First-principles data

carborundum (SiC) (F-43m, cubic), Ge substituting for C at an intrinsic stacking fault (ISF) on (111), charge state 0, relative to its bulk site by HSE06 on r2SCAN geometries (VASP) (remark: not checked against measurements) -> site energy at 0.3 Å from the fault center toward the anion face (hexagonal stacking) -0.025 eV, relative energy of the site with local hexagonal stacking 2.2 Å from the fault midplane on the cation-face side -0.015 eV
In2O3 in the amorphous state, O atom (bonded to 4 In; 3.01 Å from the defect) at an O vacancy holding two H (charge +2; as one H on metal and a hydroxyl; the missing O was bonded to 4 In; nearest metals In at 2.0 Å, In at 2.1 Å, In at 2.7 Å, In at 2.8 Å and In at 3.8 Å) by LAK on r2SCAN geometries (remark: such values missed their lab check; a learned potential made the glass) -> oxygen-17 quadrupolar coupling C_Q 1.86 MHz
amorphous multicomponent oxide with In, Ga and Zn cations in a mole ratio of 3:1:1, O atom (neighbours Zn at 1.90 Å (which has 4 O), Zn at 1.91 Å (5 O), In at 2.01 Å (4 O); 1.8 Å from the defect) at an O vacancy holding one H (charge -1; as H on metal; the missing O was bonded to 2 In and 2 Zn; nearest metals Ga at 1.6 Å, In at 1.6 Å, Zn at 2.1 Å, Ga at 3.2 Å and Zn at 3.4 Å) by HSE06 on r2SCAN geometries (remark: such values missed their lab check; a learned potential made the glass; it may ionize in a larger cell; metals trap two of the electrons, and in HSE06 such forms are almost never as stable as charge +1) -> oxygen-17 quadrupolar coupling C_Q 5.37 MHz, quadrupole asymmetry parameter η 0.15
HCl on mono-F-terminated Si(100)-(2×1), both dimer atoms carrying one F each, non-dissociative adsorption, θ = 0.85 nm⁻² by r2SCAN+rVV10 -> Q_Bader(adsorbate), net 0.03 e, adsorption-induced vacuum level shift -0.10 eV
single interstitial Ga atom in a-Ta2N, seeded in the largest open-volume sites and relaxed, site-averaged by r2SCAN meta-GGA (remark: a learned potential made the glass) -> net Bader charge on Ga at the saddle point of the lowest-barrier jump -0.43 e, V_B(Ga) at the TS of the lowest-E_a hop 17.0 Å³, magnetic moment of Ga at the saddle point of the lowest-barrier hop 0.0 μ_B, Ga nearest-neighbor distance in the transition state of the easiest hop 2.28 Å
gaseous Hf(NMe2)3(NEtMe), name: tris(dimethylamido)(ethylmethylamido)hafnium by ωB97M-V without VV10//ωB97X-D3(BJ) -> permanent electric dipole moment 0.39 D
transition state of the gas-phase silylation Ir(EtCp)(chd) + SiH4 → Ir(SiH3)(chd) + EtCpH, singlet path; EtCpH: 1-ethylcyclopentadiene, chd: 1,3-cyclohexadiene by ωB97X-D3(BJ) -> r(H–C) for the bond being formed 1.64 Å, H–C Mayer bond order (forming bond) 0.35
gaseous GaMe2(StBu)⁻, doublet, anion of: (tert-butanethiolato)dimethylgallium by ωB97X-D3(BJ) -> ZPVE 5.285 eV
Ga2O3 in the amorphous state, Ga atom (neighbours O at 1.84, 1.85, 1.87 and 1.91 Å; nearest metal Ga at 3.20 Å; 4.09 Å from the defect) at an O vacancy (charge +1; the missing O was bonded to 4 Ga; nearest metals Ga at 1.7 Å, Ga at 2.1 Å, Ga at 2.2 Å, Ga at 2.3 Å and Ga at 3.3 Å) by r2SCAN meta-GGA (remark: a learned potential made the glass; this form is never the stable one in HSE06) -> atomic s spin population ρ_s in the PAW sphere 0.007 electrons, spin-up minus spin-down p occupancy of the atom's PAW sphere 0.005 electrons, d spin density integrated over the atom's PAW sphere 0.001 electrons
Ru2Si (Pnma, orthorhombic), off-center C_Si by PBEsol + defect scattering theory (remark: not checked against measurements) -> direction-averaged residual resistivity per atomic percent in the dilute limit 20.0 μΩ cm per at.%
vapor-phase ligand metathesis of HfF4 with AlH(CH3)2 giving HfHF3 and Al(CH3)2F by collision-limit rate theory on PBE0-D3(BJ)//ωB97X-D3(BJ) (remark: not checked against measurements; no saddle was found, and the real rate may be far lower; one step's saddle wasn't found in DFT; the pair may be trapped as a complex) -> log10 rate constant (upper bound, cm3 molecule-1 s-1, 100 °C, high-P limit) -11.6, log10 rate constant (upper bound, cm3 molecule-1 s-1, 200 °C, high-P limit) -11.0, log10 rate constant (upper bound, cm3 molecule-1 s-1, 300 °C, high-P limit) -10.6, log10 rate constant (upper bound, cm3 molecule-1 s-1, 400 °C, high-P limit) -10.3
amorphous SiO2 with 4.1 OH per nm², band of the wag of CH2 bonded to two C (one mode per cell) at the reacting site after the step O-H* + Si(nPr)Cl3 → O-Si(nPr)Cl2* + HCl, 1.5 nm² cell by rev-vdW-DF2 (remark: such values missed their lab check in r2SCAN+rVV10; one small patch, and a learned potential made the glass; the product may have lower forms) -> harmonic vibrational wavenumber ν̃ 1321 cm-1
amorphous multicomponent oxide with In, Ga and Zn cations in a mole ratio of 3:1:2, In atom (neighbours O at 2.11, 2.11, 2.14, 2.17 and 2.19 Å; H at 2.40 Å; nearest metal In at 3.16 Å; 2.4 Å from the defect) at interstitial H (charge 0; as H on metal; nearest metals In at 2.4 Å, Zn at 2.7 Å, Zn at 2.8 Å, Zn at 3.0 Å and In at 3.1 Å) by LAK on r2SCAN geometries (remark: a learned potential made the glass; the structure isn't a minimum in HSE06; the isotropic part lacks core polarization; this form is never the stable one in HSE06) -> Fermi contact term for ¹¹⁵In -190 MHz, ¹¹⁵In HFCC (smallest-magnitude principal component) -186 MHz, ¹¹⁵In hyperfine interaction along the principal axis of second-strongest coupling -190 MHz, principal value of A(¹¹⁵In) with the largest magnitude -194 MHz
HfO2 on Ga-terminated GaAs(001), O atom (bonded to 3 Hf at 2.04 to 2.12 Å; 5.9 Å into the amorphous HfO2 from the interface) in a stack by PBEsol ΔSCF on HSE06 geometries (remark: atoms' shifts narrowly missed their lab check; one small model of the interface) -> O 1s core-level shift with respect to the mean binding energy in the a-HfO2 interior -0.33 eV, initial-state contribution to the O 1s core-level shift relative to the mean line inside the amorphous HfO2 -0.36 eV, final-state contribution to the O 1s core-level shift relative to the mean line inside the amorphous HfO2 0.03 eV
Ti-site-substituted SrTiO3 in the perovskite structure (1 Hf per 4 f.u.), (111)-oriented P1 film, misfit strain u_m = +2%, pseudocubic lattice vectors ordered a ≤ b ≤ c by DFT (PBEsol) (remark: the same calculation in r2SCAN+rVV10 missed its lab check; for one orientation of the dopants; the cell is polar, so this may be a frozen ferroelectric's response; r2SCAN+rVV10 missed a lab check of how strain shifts anatase's soft mode; omits the quantum motion that keeps real SrTiO3 non-polar) -> soft-mode frequency ω_s in the a direction 40 cm-1, soft phonon frequency for polarization along b 148 cm-1, soft-mode frequency ω_s in the c direction 151 cm-1, soft-mode dielectric strength normalised to the sum over all polar phonons (E ∥ a) 0.27, fractional soft-mode contribution to ε_ion along b 0.14, soft-mode fraction of the ionic dielectric constant along c 0.22
nitrided SiO2 layer on (001)-oriented Si, Si atom (bonded to 2 O at 1.62 to 1.64 Å and 2 N at 1.72 to 1.74 Å; 1.2 Å into the amorphous SiO2 from the interface) in a stack by HSE06 hybrid DFT (remark: one small model of the interface) -> IAO-derived net atomic charge q(Si) in the ground state 1.66 e